DFT results

With LDA on r2SCAN+rVV10 geometries, we obtain for a free-standing Hf₀.₅Zr₀.₅O₂ slab (parent phase: polar orthorhombic Pca21, orientation: (111), cation layers: 5) (polar axis c, Hf and Zr in alternate planes, with 4 H2O taken up on each face and 1 × (H⁺ taken off on the positive face and H⁺ added on the negative face) per 45 Å² cell) (remark: not checked against measurements) a surface energy (mean of both faces, relative to the crystal and free H2O at 0 K) of -0.7 J/m², an energy relative to the bulk monoclinic (P21/c) phase and free H2O at 0 K of -164.6 meV per cation, an energy of the crystal that it was cut from relative to the bulk monoclinic (P21/c) phase of 43.3 meV per cation and an energy change from the bare film (per cell, taking up H2O, negative if favorable) of -13.169 eV.

With PBEsol on r2SCAN+rVV10 geometries, we obtain for a free-standing (111) film of 5 cation layers cut from non-polar orthorhombic (Pbcn) ZrO2 (indexed on a 5.0 × 5.6 × 5.2 Å cell, with 2 H2O taken up on each face per 48 Å² cell) (remark: the same calculation in r2SCAN+rVV10 missed its lab check; the Pbcn crystal isn't quite a minimum; it may have no barrier to the lower form; only metastable) a surface energy (mean of both faces, relative to the crystal and free H2O at 0 K) of 0.2 J/m² and an energy change from the bare film (per H2O taken up, negative if favorable) of -1.631 eV.

With one-shot HSE06 on r2SCAN+rVV10 orbitals and geometries, we obtain for a free-standing (001) slab of monoclinic (P21/c) HfO₂ with 6 cation layers (with 4 H2O taken up on each face per 26 Å² cell) (remark: the same calculation in r2SCAN+rVV10 missed its lab check) a surface energy (mean of both faces, relative to the crystal and free H2O at 0 K) of -0.7 J/m² and an energy change from the bare film (per H2O taken up, negative if favorable) of -0.938 eV.

Calculations on anatase TiO₂ (112) (bulk I41/amd, free-standing slab, 6 cation layers) (with 3 HF taken up on each face per 29 Å² cell) with r2SCAN on r2SCAN+rVV10 geometries (remark: not checked against measurements) yield a surface energy (mean of both faces, relative to the crystal and free HF at 0 K) of -1.1 J/m² and an energy change from the bare film (per HF taken up, negative if favorable) of -1.260 eV.

With PBEsol on r2SCAN+rVV10 geometries, we obtain for a free-standing (100) film of 6 cation layers cut from θ (C2/m) Al2O3 (indexed on a 11.8 × 2.9 × 5.6 Å cell, 2×1 cell, with 2 HCl taken up on each face per 33 Å² cell) (remark: not checked against measurements) a surface energy (mean of both faces, relative to the crystal and free HCl at 0 K) of 0.3 J/m², an energy relative to the bulk α (corundum, R-3c) phase and free HCl at 0 K of 141.6 meV per cation, an energy of the crystal that it was cut from relative to the bulk α (corundum, R-3c) phase of 94.7 meV per cation and an energy change from the bare film (per HCl taken up, negative if favorable) of -0.461 eV.